Computed values

Cs2ZrGe2O7 (C2/c) by r2SCAN → average Bader volume per Cs atom 31.0 Å3, average Bader volume per Zr atom 10.2 Å3, average Bader volume per Ge atom 7.8 Å3, average Bader volume per O atom 15.7 Å3
Mg2NiPt (Cmmm) by r2SCAN → average Bader volume per Mg atom 5.2 Å3, average Bader volume per Ni atom 20.3 Å3, average Bader volume per Pt atom 27.9 Å3
Pt12Cu3Ga (P4/mmm) by r2SCAN → average Bader volume per Pt atom 16.1 Å3, average Bader volume per Cu atom 9.9 Å3, average Bader volume per Ga atom 10.0 Å3
LuCuOS (P4/nmm) by r2SCAN → average Bader volume per Lu atom 12.6 Å3, average Bader volume per Cu atom 12.1 Å3, average Bader volume per O atom 11.6 Å3, average Bader volume per S atom 22.0 Å3
Hf3MnAl3Si2 (P-62m) by r2SCAN → average Bader volume per Hf atom 14.9 Å3, average Bader volume per Mn atom 24.7 Å3, average Bader volume per Al atom 9.0 Å3, average Bader volume per Si atom 24.9 Å3
LuNi5Sn (Pnma) by r2SCAN → average Bader volume per Lu atom 13.6 Å3, average Bader volume per Ni atom 12.8 Å3, average Bader volume per Sn atom 18.1 Å3
Na2LiPt2O6 (C2/m) by r2SCAN → average Bader volume per Na atom 8.1 Å3, average Bader volume per Li atom 3.0 Å3, average Bader volume per Pt atom 12.5 Å3, average Bader volume per O atom 14.0 Å3
Y12MgFe6 (Im-3) by r2SCAN → average Bader volume per Y atom 22.1 Å3, average Bader volume per Mg atom 40.2 Å3, average Bader volume per Fe atom 28.4 Å3